DFT results

Substitutional rhodium on the aluminum site in alpha-Al2O3 (R-3c) was studied in DFT-HSE06, where its nearest-neighbor Rh-O distance (charge state -1) equals 2.02 Å, its Rh dopant offset from the lattice site at q = -1 equals 0.03 Å, its nearest-neighbor Rh-O distance (charge state -2) equals 2.12 Å, its Rh dopant offset from the lattice site at q = -2 equals 0.08 Å, its nearest-neighbor Rh-O distance (charge state -4) equals 1.93 Å and its Rh dopant offset from the lattice site at q = -4 equals 0.97 Å.
Within DFT-HSE06, Rh on Si's site in Si2ON2 (Cmc21) is found to have a nearest-neighbor Rh-O distance (charge state +1) of 1.79 Å, a Rh dopant offset from the lattice site at q = +1 of 0.20 Å, a nearest-neighbor Rh-O distance (charge state 0) of 1.88 Å, a Rh dopant offset from the lattice site at q = 0 of 0.27 Å, a nearest-neighbor Rh-O distance (charge state -1) of 1.96 Å and a Rh dopant offset from the lattice site at q = -1 of 0.40 Å.
Substitutional rhodium on the zinc site in B4 ZnO was studied in DD-RSH-CAM, where its nearest-neighbor Rh-O distance (charge state +3) equals 1.80 Å, its Rh dopant offset from the lattice site at q = +3 equals 0.30 Å, its nearest-neighbor Rh-O distance (charge state +2) equals 1.87 Å, its Rh dopant offset from the lattice site at q = +2 equals 0.33 Å, its nearest-neighbor Rh-O distance (charge state +1) equals 2.01 Å and its Rh dopant offset from the lattice site at q = +1 equals 0.03 Å.
Within DFT-r2SCAN, substitutional rhodium on the zinc site in Ga1 In1 O4 Zn1 (R3m) is found to have a nearest-neighbor Rh-O distance (charge state 0) of 2.09 Å and a Rh dopant offset from the lattice site at q = 0 of 0.30 Å.
Within DFT-HSE06, substitutional rhodium on the hafnium site in baddeleyite-type HfO2 is found to have a nearest-neighbor Rh-O distance (charge state +3) of 1.86 Å, a Rh dopant offset from the lattice site at q = +3 of 0.42 Å, a nearest-neighbor Rh-O distance (charge state +1) of 1.89 Å, a Rh dopant offset from the lattice site at q = +1 of 0.19 Å, a nearest-neighbor Rh-O distance (charge state 0) of 1.93 Å and a Rh dopant offset from the lattice site at q = 0 of 0.21 Å.
Rh on Zr's site in ZrO2 (Pca21) was studied in DD-RSH-CAM, where its nearest-neighbor Rh-O distance (charge state +3) equals 1.89 Å, its Rh dopant offset from the lattice site at q = +3 equals 0.21 Å, its nearest-neighbor Rh-O distance (charge state +2) equals 1.86 Å, its Rh dopant offset from the lattice site at q = +2 equals 0.39 Å, its nearest-neighbor Rh-O distance (charge state +1) equals 1.86 Å and its Rh dopant offset from the lattice site at q = +1 equals 0.35 Å.
Within DFT-HSE06, substitutional rhodium on the magnesium site in periclase (MgO) is found to have a nearest-neighbor Rh-O distance (charge state -1) of 2.28 Å and a Rh dopant offset from the lattice site at q = -1 of 0.00 Å.
Substitutional rhodium on the yttrium site in C-type Y2O3 (substitutional site 8a, coordination number 6 with O ligands, mean bond length at the site 2.28 Å) was studied in DFT-HSE06 (remark: this charge state isn't settled), where its nearest-neighbor Rh-O distance (charge state +1) equals 2.06 Å, its Rh dopant offset from the lattice site at q = +1 equals 0.00 Å, its nearest-neighbor Rh-O distance (charge state -1) equals 2.19 Å, its Rh dopant offset from the lattice site at q = -1 equals 0.00 Å, its nearest-neighbor Rh-O distance (charge state -2) equals 2.48 Å and its Rh dopant offset from the lattice site at q = -2 equals 0.00 Å.
Within DFT-HSE06, substitutional rhodium on the titanium site in tetragonal perovskite BaTiO3 (remark: the perfect host is probably unstable at 0 K) is found to have a nearest-neighbor Rh-O distance (charge state +3) of 1.84 Å, a Rh dopant offset from the lattice site at q = +3 of 0.13 Å, a nearest-neighbor Rh-O distance (charge state +2) of 1.85 Å, a Rh dopant offset from the lattice site at q = +2 of 0.13 Å, a nearest-neighbor Rh-O distance (charge state +1) of 1.87 Å and a Rh dopant offset from the lattice site at q = +1 of 0.14 Å.
Within DD-RSH-CAM, substitutional rhodium on the tantalum site in B-Ta2O5 is found to have a nearest-neighbor Rh-O distance (charge state -3) of 1.99 Å and a Rh dopant offset from the lattice site at q = -3 of 0.18 Å.